Computed values

| crystal | symmetry | case | method | ΔH relative to BCC [meV per atom] |
|---|---|---|---|---|
| Al | R-3m | at 5 GPa | EAM (force field) | -28.17 |